Calculated properties

## initially clean GaN(101̄0) after adsorption of 8.1 F atoms per nm², simulation cell with a 0.99 nm² cross-section parallel to the surface
r²SCAN+rVV10 results
remark: a rebuilt layer, which a real surface needn't reach
Q_Bader (mean) of added F bound to 2 Ga: -0.77 e
mean F-Ga bond length for added F bonded to 2 Ga: 1.945 angstrom

## initially clean Rh(111) after adsorption of 1.3 N atoms per nm², simulation cell with a 0.75 nm² cross-section parallel to the surface
r²SCAN+rVV10 results
remark: its electronic state is in doubt; r2SCAN+rVV10's magnetism here may be an artefact
mean Bader charge (added N bonded to 3 Rh, in an hcp hollow): -0.72 e
mean N-Rh bond length (added N bonded to 3 Rh, in an hcp hollow): 1.886 Å

## Ge(110)-H surface (one H on each top Ge atom) at an adsorbed HCl coverage of 4.4 per nm², simulation cell with a 1.36 nm² cross-section parallel to the surface
r²SCAN+rVV10 results
remark: a rebuilt layer, which a real surface needn't reach
Q_Bader (mean) of added Cl bound to 1 Ge: -0.57 e
mean Cl-Ge bond length for added Cl bonded to 1 Ge: 2.176 angstrom